First-principles data

hexagonal Ir3Y5 in P63/mcm, neutral Y vacancy, under Y-rich growth conditions, lattice site 4d (1/3, 2/3, 0) by DFT (r2SCAN) → unrelaxed formation energy 2.74 eV, change of net moment 0.0 μB
trigonal La2O2Se in P-3m1, N incorporated on the Se sublattice by r2SCAN with HSE06 band edges → unpaired electrons (charge +1) 2, unpaired electrons (charge 0) 1, unpaired electrons (charge -1) 0.00
rock-salt CaS in Fm-3m, Ca interstitial by r2SCAN with HSE06 band edges (remark: further charges may be stable) → transition level above valence band (+2/+1) 3.21 eV, transition level below conduction band (+2/+1) 0.20 eV, transition level above valence band (+1/0) 3.37 eV, transition level below conduction band (+1/0) 0.05 eV
hexagonal InSc4N3 in P63/mmc, (0001) face, top layer In, then Sc by DFT (r2SCAN) → work function 4.4 eV
tetragonal Ir2BaP2 in I4/mmm, (103) face, top layer Ir, then P by DFT (r2SCAN) → outer atoms move out from slab middle (Ir) -0.41 Å
tetragonal GaHg2CuS4 in I-4, S vacancy, Δμ at the growth limit of lowest defect ΔHf by r2SCAN with HSE06 band edges (remark: further charges may be stable) → formation energy with Fermi level at valence band top (charge +2) 0.56 eV, formation energy with Fermi level at valence band top (charge 0) 1.29 eV, formation energy with Fermi level at valence band top (charge -1) 2.61 eV, formation energy with Fermi level at valence band top (charge -2) 3.81 eV
Ba2TiO4 in P21/c, Sm on Ba's site, site 4e at 0.03 -0.0 0.3 by hybrid DFT (HSE06) (remark: 4f levels left out) → transition level above valence band (+1/0) 5.00 eV, transition level below conduction band (+1/0) 0.77 eV
tetragonal Cu2AgPS4 in I-42m, Sr incorporated on the Ag sublattice, Δμ at the growth limit of lowest defect ΔHf by r2SCAN with HSE06 band edges → formation energy with Fermi level at valence band top (charge +1) 0.73 eV, formation energy with Fermi level at valence band top (charge 0) 2.90 eV, formation energy with Fermi level at valence band top (charge -1) 4.56 eV
cubic BiTi3 in Pm-3n, (100) face, top layer a half layer of Ti, then Ti2Bi by DFT (r2SCAN) → surface energy 1.4 J/m²
alpha-Al2O3 in R-3c, C on Al's site next to C on Al's site by DFT (r2SCAN) (remark: C_Al–C_Al(-6) may not be converged) → metastable transition level above valence band (-5/-6) 5.52 eV
Sr4PdO6 in R-3c, (11-20) surface, ending in 2 Sr over 2 O by DFT (r2SCAN) → empty surface states below conduction bottom 0.14 eV, tensile surface stress averaged over directions 0.7 N/m
alpha-La2S3, Zr incorporated on the La sublattice, Wyck. 4c, x/a = 0.26, y/b = 0.25, z/c = 0.96 by hybrid DFT (HSE06) → transition level above valence band (+1/0) 1.71 eV, transition level below conduction band (+1/0) 0.02 eV